Calculated properties

Interstitial P in rhombohedral LaAlO3 (R-3c) (with the pure elements as reservoirs) was studied in rev-vdW-DF2 with HSE06 band edges (remark: a lower state may be missing; not checked against measurements), where its defect formation enthalpy with the Fermi energy at midgap equals 6.89 eV and its stable charge state q at midgap EF equals 3 e. Within HSE, a Co dopant on an Al site in α-aluminum(III) oxide (charge -2, spin 1, about C3 symmetry, nucleus: Co with 6 O at 2.04 to 2.18 Å, part of the defect and with the most spin) is found to have a Voronoi atomic spin population ρ of 1.885 electrons, a spin-up minus spin-down s occupation in the atom's PAW sphere of 0.003 electrons, a l = 1 component of the spin population in the atom's PAW sphere of 0.009 electrons and a d-orbital spin population in the atom's PAW sphere of 1.883 electrons. Within LDA + Kubo-Greenwood on PBEsol geometries, F randomly substituted for Al in aluminium (Fm-3m) (12.0 per 100 lattice sites, atoms at rest, averaged over directions) (remark: the lattice partly rebuilt itself on relaxing) is found to have a residual resistivity ρ0 of 39.1 μΩ cm and a specific residual resistivity of the defects ρ0/c of 3.3 μΩ cm per % of sites. A surface Ir atom (bonded to 9 Ir, and to I of the adsorbate; level with the adsorbate-free surface's top heavy atom; one of 5 alike) beside intact adsorbed TiI4 on bare (111)-oriented iridium surface (coverage 0.98 per nm²) was studied in r2SCAN on r2SCAN+rVV10 geometries (remark: partly dissociated, with a bond stretched by over 18%; at best metastable, as a reacted form is lower), where its ground-state partial charge on Ir from Bader analysis equals -0.06 e, its atoms-in-molecules (AIM) charge on Ir with the core vacancy present and its charge counted equals -0.21 e and its range (max − min) of Ir 4f7/2 shifts over like atoms in the initial-state approximation equals 0.11 eV. intergranular diffusion of Br along the Σ5 (310)[001] symmetrical tilt boundary in fcc Rh was studied in r²SCAN (remark: this method missed its lab check), where its E(substitutional Br) − E(most stable Br state there) equals 0.00 eV, its energy of substitutional Br paired with an Rh-site vacancy, relative to the lowest-energy Br state there equals 0.32 eV and its Br interstitial(cy) energy relative to the Br ground-state configuration there equals 0.72 eV. Within r2SCAN on r2SCAN+rVV10 geometries, a Cl atom (bonded to Hf; Cl-Hf 2.36 Å) of intact adsorbed HfCl4 on bare β-Ga2O3(010) (coverage 0.73 per nm²) (remark: the surface is metastable, as it has a lower form; at best metastable, as a reacted form is lower; a bond of the surface opens) is found to have a ground-state partial charge on Cl from Bader analysis of -0.62 e, an atoms-in-molecules (AIM) charge on Cl with the core vacancy present and its charge counted of 0.09 e and an adsorbate Bader electron gain in the core-hole state (overstates charge transfer) of 0.26. V_O with NH added, near the amorphous HfO2/amorphous SiO2 interface (0.3 Å into the amorphous HfO2 from interface 1) was studied in r²SCAN (remark: one site in one model; a lower structure may be missing; not checked against measurements), where its ΔE of passivation exchanging atoms with molecular N2 and H2 (negative means exothermic), EF = midgap of amorphous HfO2 equals -2.48 eV and its reaction energy of defect + NH3 → passivated defect + H2 (negative if exothermic), Fermi level at mid-gap of amorphous HfO2 equals -1.49 eV. The O atom (of those within 4 Å) whose 1s level changes most at an O vacancy (charge 0) in amorphous In-Ga-Zn oxide (In:Ga:Zn = 1:4:1) was studied in LAK with a full core hole on r2SCAN geometries (remark: such values missed their lab check; a learned potential made the glass; some sites may ionize in a larger cell; some sites include a lasting rearrangement of the glass), where its edge-onset shift of the O K-edge X-ray absorption, same atom with versus without the defect, mean over 8 sites bonded to 3 Ga equals -0.17 eV, its average defect-induced shift in the oxygen K-edge absorption onset over the 8 sites with 1 In and 2 Ga bonded neighbours, each referenced to the same atom without the defect equals -0.19 eV, its O K-edge XAS onset shift versus the same atom in the defect-free cell, averaged over 3 sites with 1 In, 1 Ga and 1 Zn neighbours equals -0.24 eV, its shift in the centre of gravity of the O K-edge absorption with respect to the same atom in the absence of the defect, mean across 32 sites equals -0.05 eV, its first-moment (centroid) shift ΔE of the O K-edge absorption versus the same atom in the defect-free host, lowest of 32 sites equals -0.62 eV and its change in centroid energy of an atom's O K-edge absorption on introducing the defect, highest of 32 sites equals 0.36 eV. Within r2SCAN+rVV10, the band of the antisymmetric deformation of CH3 bonded to Mo and Si (mixed with the umbrella of CH3 bonded to Mo and Si; the lower in wavenumber of 2 such; one mode per cell) at the reacting site before the step Cl* + SiMe3* → SiMe3Cl (earlier: SiMe3Cl dissociates at its bond to Cl) on bare Mo(110) (1.1 nm² cell) (remark: not checked against measurements) is found to have an IR intensity per cell with the field normal to the surface of 0.0 km/mol. Within RPBE//rev-vdW-DF2, the reaction Sc(Me-amd)Cp2* → Sc(cyclo[CCHCHCHCH])(Me-amd)(Cp)* + H* on Al/Sc-terminated Al3Sc(111) precovered with 2.0 (Cp) per nm² (2.03 nm² cell, Me-amd: N,N'-dimethylacetamidinate) (remark: any barrier to entering the layer is left out) is found to have an energy of the activated complex relative to the reactant in the gas phase of 2.19 eV. Within RPBE//r2SCAN+rVV10, the reaction N-H* + P(NMe2)3 → N-P(NMe2)2* + HNMe2 (first ligand exchange) on β-Si3N4(0001) functionalized with 6.0 NH2 and 6.0 NH per square nanometer (1.50 nm² cell) (remark: r2SCAN+rVV10 missed its lab check on barriers) is found to have an activation energy Ea measured from the adsorbed state of 2.38 eV, a ΔE‡ relative to separated reactants of 2.65 eV, a ΔE‡_rev (adsorbed products → TS) of 2.22 eV and a maximum rise in energy from any state to a later one on the full reaction and desorption profile of 2.65 eV. the tin-oxo resist model compound Sn(CH3)2(OH)-OSn(OH)2CH3 undergoing Sn–O cleavage by H3PO4 in aqueous medium (3 further explicit waters, etchant at 1 mol/L, a path on which the metal first binds the new group) was studied in ωB97M-V/C-PCM//B3LYP-D4 (remark: this method missed its lab check; rough, as its top isn't a saddle; the metal has fewer neighbors than in many solids, so may react far more easily than its film; the metal may hold too few waters; ωB97M-V's barriers on metals are below measured ones; forms with a further bridge, which can be much lower, were left out), where its Δ‡G at 25 °C (greatest increase from the reactants or any preceding local minimum) equals 37.1 kJ/mol and its common logarithm of the transition-state theory (TST) rate per bond per second in 1 molar etchant at 25 °C equals 6.3.